Q: What does PBEsol give for rhombohedral CsScSe2 [R3m]?
A: The heat of formation is -1.60 eV/atom.

Q: What does r2SCAN+rVV10 give for CdAg2SnTe4 [I-42m]?
A: The heat of formation is -0.22 eV/atom.